First-principles data

B-doped Si with a dopant concentration of 2×10¹⁴/cm³ and +0.45% strain by effective-mass theory with HSE06 parameters and dopant level, in ionisation statistics → dopant freeze-out temperature 57.2 K